Computed values

In_6/α-cristobalite SiO2(101), F coverage 4.9 per nm² (adsorption only, no surface reaction) was studied in r2SCAN+rVV10 (remark: this method missed its lab check; the flat form isn't level), where its energy of the heaped or upright form less the flat-lying form equals -0.41 eV.

W_4 supported on bare W2N(001) with the tetragonal β-Mo2N structure (adsorption only, no surface reaction) was studied in RPBE (remark: the same calculation in r2SCAN+rVV10 missed its lab check; rests on an intact structure that is metastable against reacting with the surface; the surface is metastable, as it has a lower form), where its energy of the heaped or upright form less the flat-lying form equals 0.73 eV.

Within RPBE, a 4-atom Au cluster on Co(0001) (unreacted with the surface) (remark: the same calculation in r2SCAN+rVV10 missed its lab check; a larger cell may hold a lower, longer shape) is found to have an energy of the heaped or upright form less the flat-lying form of 0.45 eV.

an adsorbed manganese cluster of 4 atoms on clean AlN(10-10) (adsorption only, no surface reaction) was studied in HSE06+D3(BJ)//r2SCAN+rVV10 (remark: the same calculation in r2SCAN+rVV10 missed its lab check; its magnetic state differs between methods; the flat form isn't level), where its energy of the heaped or upright form less the flat-lying form equals 1.09 eV.

Within r2SCAN+rVV10, a 3-atom Rh cluster on θ-TaN(0001), with a full layer of NH in the places of the next N (unreacted with the surface) (remark: this method missed its lab check; rests on an intact structure that is metastable against reacting with the surface; the program warned about an electronic state; the slab's magnetism may be an artefact; an idealized termination) is found to have an energy of the heaped or upright form less the flat-lying form of -0.84 eV.

Al_3 supported on CH3-passivated Si(111), every top-layer Si atom capped by a single CH3 (adsorption only, no surface reaction) was studied in rev-vdW-DF2 (remark: the same calculation in r2SCAN+rVV10 missed its lab check), where its energy of the heaped or upright form less the flat-lying form equals -0.01 eV.

a 6-atom Al cluster on Ru(0001), with a full layer of H in fcc hollows (adsorption only, no surface reaction) was studied in GGA-PBEsol (remark: the same calculation in r2SCAN+rVV10 missed its lab check; a larger cell may hold a lower, longer shape; rests on an intact structure that is metastable against reacting with the surface), where its energy of the heaped or upright form less the flat-lying form equals 0.67 eV.

Within r2SCAN+rVV10, Mo(110)-supported Rh4 cluster (adsorption only, no surface reaction) (remark: this method missed its lab check) is found to have an energy of the heaped or upright form less the flat-lying form of 2.94 eV.

a 5-atom Ti cluster on bare β-Mo2N(001) (unreacted with the surface) was studied in GGA-PBEsol (remark: the same calculation in r2SCAN+rVV10 missed its lab check; rests on an intact structure that is metastable against reacting with the surface), where its energy of the heaped or upright form less the flat-lying form equals 0.68 eV.

Within r2SCAN+rVV10, Rh_3 on single-layer WS2 (adsorption only, no surface reaction) (remark: this method missed its lab check) is found to have an energy of the heaped or upright form less the flat-lying form of 0.42 eV.

Within r2SCAN+rVV10, an adsorbed titanium cluster of 4 atoms on clean TiN(100) (adsorption only, no surface reaction) (remark: this method missed its lab check) is found to have an energy of the heaped or upright form less the flat-lying form of 2.30 eV.

Within rev-vdW-DF2, a 5-atom Ru cluster on monolayer 1T-HfS2 (unreacted with the surface) (remark: the same calculation in r2SCAN+rVV10 missed its lab check; a larger cell may hold a lower, longer shape; rests on an intact structure that is metastable against reacting with the surface) is found to have an energy of the heaped or upright form less the flat-lying form of 1.63 eV.

a 4-atom In cluster on Cu(100) (unreacted with the surface) was studied in r2SCAN+rVV10 (remark: this method missed its lab check), where its energy of the heaped or upright form less the flat-lying form equals 0.87 eV.

Within r2SCAN+rVV10, a 5-atom Bi cluster on monolayer MoS2 (unreacted with the surface) (remark: this method missed its lab check; the program warned about an electronic state) is found to have an energy of the heaped or upright form less the flat-lying form of -0.92 eV.

Within r2SCAN+rVV10, an adsorbed ruthenium cluster of 6 atoms on clean RuAl(110) (adsorption only, no surface reaction) (remark: this method missed its lab check; a larger cell may hold a lower, longer shape; the slab's magnetism may be an artefact) is found to have an energy of the heaped or upright form less the flat-lying form of 0.68 eV.

a 5-atom Cu cluster on monolayer h-BN (unreacted with the surface) was studied in r2SCAN+rVV10 (remark: this method missed its lab check; the flat form may be barely stable, or a saddle; the flat form isn't level), where its energy of the heaped or upright form less the flat-lying form equals -0.23 eV.